First-principles data

Within DFT-LDA, GeSi₅C₅Sn in Pm is found to have a density of states N(E) averaged over approximately E_F ± 0.4 eV of 0.113 states/eV per atom.
Within DFT (PBE), HfAlC₂ in R3̄m (biaxially strained by +2% in the (0001) plane) is found to have a density of states N(E) averaged over approximately E_F ± 0.2 eV of 0.518 states/eV per atom, a ⟨v_F⟩ of 4.579 10⁵ m/s, an E(ε) − E(0) of 10.95 meV atom⁻¹ and a ⟨σ_∥⟩ (tension positive) of 7.732 GPa.
HfFeSe in F4̄3m (+1.2% uniaxial strain parallel to [111]) was studied in rSCAN, where its density of states at the Fermi energy equals 0.031 states/eV per atom.
Within DFT (PBEsol), Sc₂BiFeO₆ in Cm (biaxially strained by +2% in the (001) plane) is found to have a mean atomic volume of 17 Å3/atom.
Within MACE-MPA-0+D3(BJ) (machine-learned potential), ZrHfO4 in P21/c (-2.25% uniaxial strain along [001], other dimensions held) is found to have a wavenumber of the lowest-lying optical phonon at the Brillouin zone centre (negative if imaginary) of 81.37 1/cm.
ordered Mg₀.₅Zn₀.₅O in P3m1 (biaxially strained by -4.5% in the (0001) plane) was studied in DFT (PBEsol), where its mean atomic volume equals 11 Å3/atom.
Within PET-OMat-S (machine-learned potential), CoAg2Al in P3m1 is found to have an enthalpy of formation of 0.0 eV per atom.
Within DFT (PBEsol), ZnCuRh₄O₈ in F4̄3m is found to have a density of states N(E) averaged over approximately E_F ± 0.4 eV of 0.395 states/eV per atom.